First-principles data

* PdBe2 in P63/mmc: r²SCAN ratio of the second-greatest to the greatest of the three principal plasma energies 1, share of sunlight that a flat surface absorbs 37 %, transmittance of daylight through a film 10 nm thick 25 %, plasmonic quality −ε1/ε2 at 800 nm 0.43, reflectance at 800 nm 62 %, contrast of the reflectance between polarisations at 800 nm 4 points
* Hf5C4Cl2 in P-3m1, trigonal: r²SCAN ratio of the second-greatest to the greatest of the three principal plasma energies 1, share of sunlight that a flat surface absorbs 56 %, transmittance of daylight through a film 200 nm thick 2 %, plasmonic quality −ε1/ε2 at 555 nm 0.00, reflectance at 555 nm 24 %, contrast of the reflectance between polarisations at 555 nm 7 points
* GaSnSe in P-3m1: r²SCAN ratio of the second-greatest to the greatest of the three principal plasma energies 1, share of sunlight that a flat surface absorbs 50 %, transmittance of daylight through a film 10 nm thick 27 %, plasmonic quality −ε1/ε2 at 633 nm 0.00, reflectance at 633 nm 51 %, contrast of the reflectance between polarisations at 633 nm 3 points
* HfTaC2 in R-3m, rhombohedral: r²SCAN ratio of the second-greatest to the greatest of the three principal plasma energies 0.96, share of sunlight that a flat surface absorbs 44 %, transmittance of daylight through a film 10 nm thick 59 %, plasmonic quality −ε1/ε2 at 633 nm 0.04, reflectance at 633 nm 32 %, contrast of the reflectance between polarisations at 633 nm 1 points
* Nb3Sb in Pm-3n, cubic: r²SCAN ratio of the second-greatest to the greatest of the three principal plasma energies 1, share of sunlight that a flat surface absorbs 40 %, transmittance of daylight through a film 10 nm thick 14 %, plasmonic quality −ε1/ε2 at 633 nm 0.00, reflectance at 633 nm 56 %, contrast of the reflectance between polarisations at 633 nm 0 points
* HfTe in P-6m2: r2SCAN+rVV10 (remark: only rough, in a semimetal) ratio of the second-greatest to the greatest of the three principal plasma energies 0.84
* PrNdTe2 in P4/mmm, tetragonal: r2SCAN+rVV10 ratio of the second-greatest to the greatest of the three principal plasma energies 1, share of sunlight that a flat surface absorbs 42 %, plasmonic quality −ε1/ε2 at 800 nm 3.11, reflectance at 800 nm 82 %, contrast of the reflectance between polarisations at 800 nm 0 points
* SrMg3Cd2 in P6/mmm, hexagonal: r²SCAN ratio of the second-greatest to the greatest of the three principal plasma energies 0.91, share of sunlight that a flat surface absorbs 26 %, transmittance of daylight through a film 10 nm thick 29 %, plasmonic quality −ε1/ε2 at 350 nm 1.34, reflectance at 350 nm 68 %, contrast of the reflectance between polarisations at 350 nm 1 points